First-principles data

r2SCAN+SOC run on Mg2TaPd9 (space group P4/mmm), Zn substituting for Mg, 1 out of 8 (remark: doubtful: it includes the strain energy of another functional's geometry) finished: substitution energy E_sub = 0.55 eV
r2SCAN+D4 run on In2Al2P3As (space group P3m1), neutral missing In atom (site 2 of 2), pure-element reservoirs, 32-atom supercell (remark: doubtful) finished: defect formation energy = 4.32 eV
rev-vdW-DF2 run on GaAlSe3 (space group Cmc21) finished: G_VRH = 15.35 GPa, Hill Young's modulus E_H = 40.21 GPa, largest normal-mode wavenumber at the simulation cell's Brillouin-zone center = 388.8 cm⁻¹, ν (Hill average) = 0.309
r2SCAN meta-GGA run on antiperovskite MgCo3C (space group Pm-3m) (remark: doubtful: the cells may be in different spin or electronic states, so their differences needn't come from the stated change) finished: DOS within ~0.4 eV of E_F = 0.599 states/eV per atom, spin polarization P close to the Fermi level = 2.65 %, maximum atom-resolved spin moment = 0.639 μ_B
DFT (PBEsol) run on V8Ni (space group I4/mmm), neutral missing vanadium atom (8-fold site), V-rich limit, 27-atom supercell finished: defect formation energy = 2.86 eV
revPBE0 run on K2B2ZrO6 (space group R-3m) finished: calculated widest gap in the density of states around E_F = 6.135 eV, calculated energy separation between the highest filled and lowest empty states = 6.135 eV
HLE17 run on GeGaF5 (space group C2/c) finished: electron band mass = 1.07 m_0
PBEsol+DMFT run on (110)-oriented WMo2Cr surface (space group F-43m), 6.5 Å thick film finished: largest paramagnetic-state d-shell local moment at long times = 1.820 μ_B, largest instantaneous d-shell moment m_inst = 2.741 μ_B, ratio of the quasiparticle effective mass to the band mass = 2.012
WC run on TiCu3 (space group Pmmn), (100) surface, 8.5 Å film finished: DOS within ~0.2 eV of E_F = 0.804 states/eV per atom
r2SCAN+rVV10 run on Ga2V2O7 (space group C2/m) finished: volume per atom = 11.5 Å³ per atom
PBEsol+D3(BJ)-ATM run on UPtSn (space group P-62m), (10-10) surface, 12.6 Å film finished: DOS within ~0.2 eV of E_F = 2.255 states/eV per atom, spin polarization P close to the Fermi level = 69.15 %
r2SCAN+rVV10 run on cubic perovskite TlMnCl3 (space group Pm-3m), neutral Li interstitial, 30-atom cell finished: net magnetic moment of the simulation cell (spin only) = 1 μ_B, maximum atom-resolved spin moment = 4.464 μ_B
DFT (PBEsol) run on Be2SeTe (space group I-42d) (remark: doubtful) finished: electron band mass = 0.34 m_0
DFT (PBEsol) run on Fe2RhAu (space group I4/mmm), (100) surface, 5.7 Å film finished: net spin moment = 1.75 μB/atom
r2SCAN+SOC run on (11-20)-oriented CdZn2STe2 surface (space group P3m1), 6.4 Å thick film finished: calculated E_g^dir = 2.022 eV
r2SCAN+D3(BJ) run on β-As2Te3 (space group R-3m), Lu substituting for Te (3-fold site), 1 in 21 (remark: doubtful) finished: c-axis length = 29.69 angstrom
DFT (PBEsol) run on Sc2Pt9Ni (space group P4/mmm) finished: DOS within ~0.4 eV of E_F = 0.990 states/eV per atom
DFT (PBEsol) run on delafossite CuAlO2 (space group R-3m), Ta substituting for Cu, 11.1% Ta-doped finished: net magnetic moment of the simulation cell (spin only) = 2 μ_B, maximum atom-resolved spin moment = 0.509 μ_B
MS-B86bl run on PdAg3 (space group P63/mmc), Pt substituting for Ag, 1 out of 18 (remark: doubtful: it includes the strain energy of another functional's geometry) finished: substitution energy E_sub = 0.28 eV
r2SCAN+rVV10 run on Hf5MnFe4 (space group P4/mmm) finished: DOS within ~0.2 eV of E_F = 0.317 states/eV per atom, spin polarization P close to the Fermi level = -49.68 %
r2SCAN+rVV10 run on GaAlSb2 (space group P-4m2), Sn substituting for Ga (site 1 of 2), 1 in 6 finished: calculated widest gap in the density of states around E_F = 0.617 eV, calculated energy separation between the highest filled and lowest empty states = 0.000 eV
DFT-LDA run on (100)-oriented Cu2GeSeTe2 surface (space group Imm2), 8.5 Å thick film (remark: doubtful) finished: DOS within ~0.2 eV of E_F = 0.369 states/eV per atom
DD-r2SCANH run on CsYIn2Br6 (space group R3), neutral Y on the In site (site 2 of 2), 30-site supercell finished: calculated widest gap in the density of states around E_F = 2.137 eV, calculated energy separation between the highest filled and lowest empty states = 1.939 eV, net magnetic moment of the simulation cell (spin only) = 2 μ_B, maximum atom-resolved spin moment = 0.562 μ_B
PET-OMAD-S (machine-learned potential) run on Cu3BiSe4 (space group Pmn21), Cd substituting for Cu (site 1 of 2), 1 out of 12 finished: substitution energy E_sub = -0.57 eV
r2SCAN+SOC run on (11-20)-oriented La2AgSi3 surface (space group P-6m2), 4.2 Å thick film (remark: doubtful: it includes the strain energy of another functional's geometry) finished: surface energy per unit area = 1.09 J/m2
DFT (PBEsol) run on Tl2Fe3S4 (space group C2/m), neutral Fe vacancy (site 1 of 2), 36-atom cell (remark: doubtful) finished: DOS within ~0.4 eV of E_F = 0.638 states/eV per atom, spin polarization P close to the Fermi level = -2.86 %, net magnetic moment of the simulation cell (spin only) = 3.593 μ_B, maximum atom-resolved spin moment = 1.683 μ_B
HSEsol run on (110)-oriented M-type GdTaO4 surface, 4.8 Å thick film finished: calculated band gap E_g = 5.03 eV
DFT (PBEsol) run on KHg4BiAs2 (space group P4mm) (remark: doubtful) finished: c-axis length = 7.779 angstrom
HSE06 hybrid DFT run on Zr3Au2In (space group P4/mmm), Hf substituting for Zr (next to 4 Au, 4 In and 4 Zr), 1 out of 12 finished: substitution energy E_sub = 0.23 eV
r2SCAN+rVV10+SOC run on TiWMo2Co12 (space group P-6m2), Re substituting for Mo, 1 in 6 finished: DOS within ~0.4 eV of E_F = 0.855 states/eV per atom
SOGGA run on MnB (space group Cmcm) finished: DOS within ~0.2 eV of E_F = 0.533 states/eV per atom, Fermi-surface average of v_F = 2.923 10⁵ m/s, spin polarization P close to the Fermi level = 13.09 %, maximum atom-resolved spin moment = 1.839 μ_B
DFT (PBEsol) run on Si5C3 (space group P3m1), (11-20) surface, 6.3 Å film finished: EA = 4.62 eV